SrB2PtO6 in R-3, Co-on-B substitution, 1 in every 8 substituted
functional: r²SCAN
remark: doubtful: two programs disagree under PBEsol
energy of substitution: 4.5 eV

CsHSe in R3m, (11-20) slab, 8.4 Å thick layer
functional: GGA-PBEsol
ionization potential: 4.4 eV

Hf2TaSe6, neutral vacant Hf site in a sheet, cell size N_atoms = 27
functional: HSE
remark: doubtful
electronic DOS in a window of about ±0.4 eV centered on the Fermi energy: 0.237 states/eV per atom

Sr2AgAuBi2 in P-4m2
functional: TM
calculated band gap: 0.0 eV

Al8PAs3Sb4 in Pm, neutral Al vacancy (site 5 of 8), 32-atom cell
functional: SOGGA
remark: doubtful
total spin moment per cell: 0.442 μ_B
highest spin magnetic moment among all atomic sites: 0.068 μ_B

Sc3Ru2PdIn3 in P-62m, (10-10) surface, 19.8 Å film
functional: r²SCAN
surface energy σ: 1.4 J/m2

Ga4TeSeS2 in Pm, sheet, 1 layer
functional: DFT-LDA
remark: doubtful
ionization potential: 5.5 eV

TaMn4Al3 in P4/mmm, (110) slab, 10.6 Å thick layer
functional: r2SCAN+rVV10
work function: 4.6 eV

Ti4ZnInN2 in P-6m2, neutral vacant In site, 32-atom cell, chemical potentials of the pure elements
functional: r²SCAN
E_f: 2.2 eV

BeHgZnTe3 in Imm2, (010) slab, 8.5 Å thick layer
functional: TPSS
ionization potential: 5.0 eV

KAu2PSe4 in I222
functional: GW (G₀W₀@r2SCAN)
calculated largest energy gap near the Fermi level: 2.019 eV
calculated energy separation between the highest filled and lowest empty states: 2.019 eV

ZrTi2N in Cmmm, neutral Ti vacancy, 36-atom cell, from the pure elements
functional: GGA-PBEsol
E_f: 4.0 eV

Pd6AuAg in P4/mmm, Ni-on-Pd substitution (next to 4 Ag and 8 Pd), 1 in every 24 substituted
functional: r²SCAN
remark: doubtful
total spin moment per cell: 4.823 μ_B

FeSeS in P213
functional: r²SCAN
conduction-band effective mass: 0.38 mₑ

Cu2BiInSe4 in I-42m, Sb substituting for Bi, 1 in 4
functional: PBEsol+D3(BJ)
remark: doubtful: it includes the strain energy of another functional's geometry
energy of substitution: 0.5 eV

WMoSSe3 in P21/m, sheet, 1 layer
functional: TM
reciprocal of the direction-averaged inverse hole effective mass: 0.526 mₑ